| Crystal | Space group | System | expt. | Theory | Remark | Result |
|---|---|---|---|---|---|---|
| WTi3Te8 | Imm2 | on the lattice of WMo3Te8 | - | rev-vdW-DF2 | - | density of electronic states g(E) within roughly 0.4 eV on either side of the Fermi level 0.806 states/eV per atom |
| Pb2Ge5Si5 | #156 | - | - | DFT (PBEsol) | - | density of electronic states g(E) within roughly 0.4 eV on either side of the Fermi level 0.132 states/eV per atom |
| RuCo2NiSi8 | #123 | under an applied pressure of 4 GPa | - | DFT (PBE) | - | density of electronic states g(E) within roughly 0.4 eV on either side of the Fermi level 0.348 states/eV per atom |
| CsCl-type MnZn | - | (001) in-plane biaxial strain of +1.6%, no out-of-plane cell relaxation | unstrained Mn0.50Zn0.50 (alloy, β1, CsCl type, Pm-3m): ordered moment = 3.4 μB (for Mn, canted, total Mn moment, neutron diffraction) | RPBE | - | density of electronic states g(E) within roughly 0.4 eV on either side of the Fermi level 0.551 states/eV per atom; maximum atom-resolved spin moment 3.817 μ_B; strain energy per atom 1.838 meV atom⁻¹; average in-plane normal stress (+ tensile, − compressive) 1.627 GPa |
| Ni7Al2Ga2 | #187 | -2% (0001) biaxial strain | - | DFT-LDA | - | density of electronic states g(E) within roughly 0.4 eV on either side of the Fermi level 0.593 states/eV per atom |
| Nb3CO2 | P-3m1 | on the lattice of Nb3CN2 | - | DFT-LDA | - | density of electronic states g(E) within roughly 0.4 eV on either side of the Fermi level 0.569 states/eV per atom |
| YMn3Nb3Ge6 | P6mm | +1.6% biaxial strain in the (0001) plane, other dimensions held | - | DFT (PBEsol) | - | density of electronic states g(E) within roughly 0.4 eV on either side of the Fermi level 0.520 states/eV per atom; spin polarization near the Fermi level 7.78 %; maximum atom-resolved spin moment 2.095 μ_B; strain energy per atom 8.312 meV atom⁻¹; average in-plane normal stress (+ tensile, − compressive) 4.956 GPa |
| NbTa3O8 | #12 | - | - | SCAN | doubtful: the average over energy may be far from the value at the Fermi level itself, and can even change the other way | density of electronic states g(E) within roughly 0.4 eV on either side of the Fermi level 0.378 states/eV per atom |